Calculated properties

Zn12SbAs7O24 (#1); HSE06 (remark: doubtful: it includes the strain energy of another functional's geometry); energy of mixing from Zn3As2O6 and Zn3Sb2O6 in the P21/c structure -0.038 meV/atom